According to r2SCAN, an interstitial Cl atom in cubic Ir (iridium) [Fm-3m] (P_HCl = P_H2 = 1 bar, solid solution only, compounds not considered) (remark: not checked against measurements; the small cell strains the interstitial, raising its energy) has a base-10 logarithm of the solid solubility of chlorine at 100 °C in atoms per matrix atom of -130.7, a base-10 logarithm of the solid solubility of chlorine at 400 °C in atoms per matrix atom of -74.9 and a base-10 logarithm of the solid solubility of chlorine at 800 °C in atoms per matrix atom of -49.0.